DFT results

1. amorphous indium-zinc oxide (1:3 In:Zn), O vacancy holding two H (charge +1; as two H on metals; the missing O was bonded to 4 Zn; nearest metals Zn at 1.7 Å, Zn at 2.0 Å, Zn at 2.5 Å, Zn at 3.2 Å and Zn at 3.5 Å): r2SCAN (remark: not checked against measurements; a learned potential made the glass; the structure isn't a minimum in HSE06; this form is never the stable one in HSE06) rms width of the whole ESR spectrum from In, Ga and H hyperfine coupling 7.9 mT, rms EPR linewidth ΔB_rms (whole pattern, In, Ga and H hyperfine structure, top-contributing nucleus left out) 4.3 mT, participation ratio (PR) of the spin density as a fraction of a roughly 150-atom cell 0.077
2. substitutional zirconium at the Hf site in the 180° polarization domain wall lying on (010) in Pca2_1 Hf0.5Zr0.5O2, with the tetragonal pattern reversed and the polar layers in register, which is locally Pbca, cations ordered in planes that alternate along c, at +1% biaxial strain across the polar axis, charge 0, defect at (0, 0, 0) of the non-polar parent's cell, one defect per 53 Å² of wall, wall moving with oxygen crossing the cation plane: HSE06 on r2SCAN+rVV10 geometries (remark: not checked against measurements) ΔE‡ of the domain-wall step through the defect, easier direction 0.895 eV, energy barrier for the domain wall to step through the defect in the harder direction 0.900 eV, overall energy barrier for the domain wall to pass the defect, easier direction 0.900 eV, maximum cumulative energy rise as the domain wall passes the defect, harder direction 0.901 eV, domain-wall motion barrier without the defect, for the same wall area 0.897 eV
3. gas-phase ion-pair dissociation e⁻ + TeOBr → TeBr⁺ + O⁻ + e⁻: PBE0-D3(BJ)//ωB97X-D3(BJ) (remark: not checked against measurements) thermodynamic energy threshold E_thr at 0 K 10.77 eV
4. Hf0.5Zr0.5O2 (Pbcn, SG 60) with cerium at 6.25% of cation sites, in-plane lattice fixed to the polar phase's (001) plane at -3% biaxial strain, most stable orientation of this phase, one Hf15Zr15Ce2O64 special quasirandom structure: r2SCAN (remark: not checked against measurements) relative energy with respect to the ferroelectric Pca2_1 film -17.7 meV per formula unit
5. N-substituted m-phase Hf0.5Zr0.5O2 (P21/c) with an anion-site N fraction of 6.25% and a compensating O-vacancy fraction of 3.12%, zero external stress, random alloy modelled by one Hf16Zr16O58N4 SQS: HSE06 on r2SCAN+rVV10 geometries (remark: not checked against measurements) energy above the polar orthorhombic phase (Pca2_1) -74.3 meV per formula unit
6. α-trisilicon tetranitride, K-for-Si substitution, 6c site, 4-fold coordinated by nitrogen, average site–N distance 1.74 Å: DD-RSH-CAM (remark: a charge may not be stable) ZPL (h⁺ capture at q = -2) 4.06 eV, Franck-Condon shift d_FC for capture of a hole by a center of charge -2 3.11 eV, average phonon energy ⟨ħω⟩ for hole trapping at a defect of charge -2 34 meV, lower bound to the Huang-Rhys S factor for hole capture at a centre in charge state -2 91.1, classical hole capture barrier (q = -2) 0.07 eV
7. isolated neutral Ni–Cs atom pair, in the lowest electronic state located: scalar-relativistic r2SCAN HOMO eigenvalue at an interatomic distance of 0.7 Å -1.84 eV, HOMO eigenvalue at an interatomic distance of 0.8 Å -2.06 eV, HOMO eigenvalue at an interatomic distance of 0.9 Å -2.32 eV, HOMO eigenvalue at an interatomic distance of 1 Å -2.57 eV, HOMO eigenvalue at an interatomic distance of 1.1 Å -2.73 eV, HOMO eigenvalue at an interatomic distance of 1.2 Å -2.81 eV
8. the reaction H2O* + O* → 2 OH* on Al-terminated Al3Ta(110): RPBE//rev-vdW-DF2 activation energy relative to the separately adsorbed reactants 0.31 eV
9. amorphous indium-zinc oxide (1:1 In:Zn), In atom (with a share of the trapped electrons; neighbours O at 2.12, 2.13, 2.17, 2.23 and 2.28 Å; nearest metal Zn at 2.82 Å; 2.1 Å from the defect) at an O vacancy (charge 0; the missing O was bonded to 3 In and 1 Zn; nearest metals Zn at 1.9 Å, In at 2.1 Å, In at 2.2 Å, In at 2.7 Å and Zn at 3.3 Å): LAK on r2SCAN geometries (remark: such values missed their lab check, which had only other elements; a learned potential made the glass; the structure isn't a minimum in HSE06; it may ionize in a larger cell) C_Q(¹¹⁵In) 113 MHz, η_Q 0.50
10. (110) SrTiO3/SrHfO3 perovskite SL, alternating 1 and 1 cation layers, zero stress, space group P21, pseudocubic axes with a ≤ b: PBEsol (remark: not checked against measurements; omits the quantum motion that keeps real SrTiO3 non-polar) polar displacement parallel to a averaged over titanium sites 0.000 Å, site-averaged Ti polar displacement δ_b 0.000 Å, average Ti polar off-centering along c 0.190 Å
11. OH/H-terminated GaAs(110) (one OH on each top-layer Ga, one H on each top-layer As), surface Ga atom (bonded to O and 3 As; 1.4 Å below the surface's top heavy atom; one of 6 alike): PBEsol ΔSCF on r2SCAN+rVV10 geometries (remark: its lab check passed, but had no case like this; the surface is metastable, as it has a lower form; its calibration, in a metal, may not carry over) E_B(Ga 2p3/2) (E_vac = 0, calibrated to one experimental line) 1121.68 eV
12. bare (0001) face of cobalt, reaction [C2H5O]* + Hf(NMe2)4 → NMe2* + [C2H5O]Hf(NMe2)3 (Hf(NMe2)4 = tetrakis(dimethylamido)hafnium) at a full inhibitor layer of ethanol (bound by EtOH → C2H5O* + ½ H2; 5.4 per nm²), less one molecule per cell,, 1.47 nm² periodic slab, gas held at 10 Pa: transition-state theory on rev-vdW-DF2//r2SCAN+rVV10 (remark: not checked against measurements; an unconfirmed saddle; the reference layer relaxed to a lower form; with estimated vibrations) log10 of net reaction events per site per second at 150 °C, disregarding competing reactions -21.0, log10 of net reaction events per site per second at 250 °C, disregarding competing reactions -18.0, log10 of net reaction events per site per second at 350 °C, disregarding competing reactions -15.9
13. In-Ga-Zn oxide (amorphous, 1:1:4 metal atomic ratio), O atom (bonded to 1 In and 3 Zn; 2.83 Å from the defect) at an O vacancy (charge 0; the missing O was bonded to 1 In and 3 Zn; nearest metals Zn at 1.5 Å, Zn at 1.7 Å, In at 1.9 Å, Zn at 2.5 Å and Zn at 3.6 Å): LAK on r2SCAN geometries (remark: such values missed their lab check; a learned potential made the glass) NQCC C_Q for ¹⁷O 0.47 MHz
14. reaction Ti(N(CH3)2)4* → Ti(N(CH3)2)3* + N(CH3)2* on Si-terminated C54-TiSi2(111) precovered with 17.6 Ti per nm², 1.82 nm² of surface per periodic cell: harmonic transition-state theory on RPBE//rev-vdW-DF2 (remark: the barrier may be too high, as the path starts above the reactants' lowest state; the program warned about an electronic state; may be too fast, as any rise to the separated fragments isn't counted) log10 of the reactive sticking coefficient at 300 °C -11.0
15. Si (elemental silicon) (Fd-3m), lattice Si atom given an initial recoil energy, struck atom bonded to 4 Si, 144 atoms per cell, 0 K, momentum transfer along [0.72 1 0.27], 24° off the direction to a bonded atom, Si lying 2.1 Å downrange at a lateral offset of 1.0 Å: r2SCAN molecular dynamics maximum kinetic energy of any atom other than the PKA at a recoil energy of 18.8 eV 7.9 eV, maximum kinetic energy of any atom other than the PKA at a recoil energy of 20.6 eV 8.5 eV
16. isolated neutral Lu–Os atom pair, lowest electronic state found, interaction energy divided by the bare nuclear Coulomb repulsion: scalar-relativistic r2SCAN (remark: not checked against measurements; lacks spin-orbit coupling, which matters here) screening function χ at an internuclear separation of 1.8 Å -2.17e-06, screening function χ at an internuclear separation of 2 Å -8.04e-05
17. amorphous SiO2 surface bearing 4.1 OH groups per nm², reaction [C2H3O2]* + MoOF4 → F* + [C2H3O2]MoOF3 at a full inhibitor layer of acetic acid (bound by AcOH + OH* → C2H3O2* + H2O; 3.4 per nm²), less one molecule per cell,, cell footprint 1.45 nm²: HSE06-D3(BJ)//r2SCAN+rVV10 (remark: not checked against measurements; from a constrained structure, not a true saddle; one patch of a glass that a learned potential made; the slab has a lower form) saddle-point energy relative to the isolated reactants -0.27 eV, energy barrier with respect to the adsorbed state 0.72 eV
18. isolated neutral Ge–Nb atom pair, classical trajectories on the repulsive branch of the lowest potential curve found, at the stated c.m. energy: scalar-relativistic PBE0 (remark: not checked against measurements) momentum-transfer cross section at 100 eV 4.37 Å², momentum-transfer cross section at 300 eV 2.70 Å², momentum-transfer cross section at 1000 eV 1.45 Å², momentum-transfer cross section at 3000 eV 0.783 Å²
19. borophosphosilicate glass (Si28B6P4O75, B:P:Si = 3:2:14), one H2O molecule, at the bottleneck of one simulation cell, in a ring of 5 Si, 1 B, 1 P and 7 O atoms, centered 2.12 Å from the nearest atom of the unperturbed glass, shortest contact H–O 1.91 Å: transition-state theory on r2SCAN+rVV10 (remark: not checked against measurements; the glass is a bond-switching model; may hold only below about 10^2 Pa; a lower path may be missing; uncertain by an order of magnitude or more; a real film may be far more permeable) log₁₀[P/(mol m⁻¹ s⁻¹ Pa⁻¹)] (that cell, dilute gas, 25 °C) -16.8
20. Cu2O(100) with 5.6 bridging OH per nm² (a model of copper's native oxide), HfCl4 adsorbed on a full inhibitor layer of butanethiol (bound by BuSH + OH* → C4H9S* + H2O; 5.6 per nm²), 1.43 nm² cell: r2SCAN+rVV10 (remark: not checked against measurements) molecular adsorption energy (negative if bound) -0.33 eV
21. polar orthorhombic (Pca21) Hf0.5Zr0.5O2 with Ce on 12.5% of the cation sites, (111) film at +2% biaxial strain, one quasi-random Hf14Zr14Ce4O64 cell, single domain, axis 1 the long one and 3 along the polarization as counted from fluorite: PBEsol (remark: not checked against measurements) stiffness tensor element c11 283 GPa, stiffness tensor element c22 355 GPa, stiffness tensor element c33 353 GPa, stiffness tensor element c23 119 GPa, stiffness tensor element c13 88 GPa, stiffness tensor element c12 109 GPa
22. hexagonal ZnO (P63mc) in which Ga substitutes for 2.08% of the Zn (dopant concentration 8.8×10²⁰ cm⁻³), non-SOC calculation, ordered array of neutral impurities, host at its undoped r2SCAN lattice constants: TASK on r2SCAN geometries (remark: not checked against measurements) free-electron-to-donor ratio n/N_D 1
23. gas-phase dissociative electron attachment e⁻ + InMe(OH)2 → In(OH)2 + CH3⁻: r2SCAN-D4//ωB97X-D3(BJ) (remark: not checked against measurements) thermodynamic energy threshold E_thr at 0 K 2.47 eV
24. Ru at the bcc Mo Σ5 (310)[001] symmetric tilt GB, areal solute density 1/0.78 nm⁻²: RPBE (remark: only its sign in r2SCAN was checked against measurements) solute-induced change in the work of separation per solute atom in the Rice-Wang model, solute staying where cleavage leaves it (negative = embrittling) -0.22 eV